SnTiZn2O6 (R3) (constrained to the Zn2HfSnO6 lattice) was studied in GW (G0W0 from PBEsol), where its calculated Eg equals 3.90 eV.

Within DFT-PBEsol, Al2LaBaGe2 (P-3m1) is found to have a c33 of 83.75 GPa, a c44 of 48.87 GPa, a Drude plasma energy ħω_p averaged over directions of 3.212 eV, an ab-plane unscreened plasma frequency of 3.503 eV, an intraband plasma frequency ωp (E ∥ c) of 2.531 eV and a (ρλ)_avg over directions of 23.80 10⁻¹⁶ Ω m².

Within r2SCAN+SOC, Y3Mg2CaTe3Se3 (Cm) is found to have an average DOS within approximately ±0.4 eV of the Fermi level of 0.423 states/eV per atom.

Within PBEsol+SOC, Rh3PtGa2 (P2/m) is found to have an average DOS within approximately ±0.2 eV of the Fermi level of 0.701 states/eV per atom.